First-principles data

At the r2SCAN+rVV10 level, a free-standing (-111) film of 5 cation layers cut from monoclinic (P21/c) ZrO2 (at +3% biaxial strain, bare) (remark: not checked against measurements; the k-mesh can miss a band edge) shows a mean electron affinity χ of the two faces, referenced to the bulk conduction band minimum of 2.74 eV.

According to r2SCAN+rVV10, an unsupported 6-cation-layer Hf0.5Zr0.5O2 (010) slab cleaved from the monoclinic P21/c phase (Hf and Zr on alternating planes, each surface covered with 2 HF per 27 Å² cell) (remark: not checked against measurements; sensitive to the arrangement of H; the k-mesh can miss a band edge) has a mean electron affinity χ of the two faces, referenced to the bulk conduction band minimum of 3.31 eV.

At the one-shot HSE06 on r2SCAN+rVV10 orbitals and geometries level, a free-standing HfO2 slab (parent phase: tetragonal P42/nmc, orientation: (101), cation layers: 5) (Miller indices refer to a 3.6 × 3.6 × 5.2 Å cell, 4 O per 45 Å² cell on each surface replaced by 2 F each) (remark: not checked against measurements; it may have no barrier to the lower form; only metastable; the k-mesh can miss a band edge) shows a mean electron affinity χ of the two faces, referenced to the bulk conduction band minimum of 4.15 eV.

According to r2SCAN+rVV10, a free-standing slab model of the anatase (I41/amd) TiO2 (100) surface containing 8 cation layers (4 × (NH in place of O) per 72 Å² on each face, 2×1 supercell) (remark: not checked against measurements; sensitive to the arrangement of H; the k-mesh can miss a band edge) has a mean electron affinity χ of the two faces, referenced to the bulk conduction band minimum of 4.10 eV.

At the r2SCAN+rVV10 level, free-standing wz-AlN(10-10) (bulk space group P6_3mc, thickness of 6 cation layers) (1 adsorbed NH3 per face in a 2×1 cell (31 Å²)) (remark: not checked against measurements; sensitive to the arrangement of H; the k-mesh can miss a band edge) shows a mean electron affinity χ of the two faces, referenced to the bulk conduction band minimum of -0.41 eV.

According to one-shot HSE06 on r2SCAN+rVV10 orbitals and geometries, a free-standing (100) film of 4 cation layers cut from rutile (P42/mnm) SnO2 (bare) (remark: not checked against measurements; a one-shot gap may be too wide; the k-mesh can miss a band edge) has a mean electron affinity χ of the two faces, referenced to the bulk conduction band minimum of 6.33 eV.

According to one-shot HSE06 on r2SCAN+rVV10 orbitals and geometries, a free-standing (11-20) film of 6 cation layers cut from α (corundum, R-3c) Al2O3 (indexed on a 4.8 × 4.8 × 13.0 Å cell, with 4 H2O taken up on each face per 36 Å² cell) (remark: not checked against measurements; some molecules are loosely bound and turn easily; sensitive to the arrangement of H; the k-mesh can miss a band edge) has an E_vac − E_CBM(bulk) at the surface with the higher vacuum level of -0.49 eV and an electron affinity from the bulk CBM at the surface with the lower vacuum level of -1.01 eV.

At the r2SCAN+rVV10 level, free-standing wz-GaN(10-10) (bulk space group P6_3mc, thickness of 6 cation layers) (relaxed in-plane lattice parameters, as-cut surface areas, clean surfaces) (remark: not checked against measurements; the k-mesh can miss a band edge) shows a mean electron affinity χ of the two faces, referenced to the bulk conduction band minimum of 3.76 eV.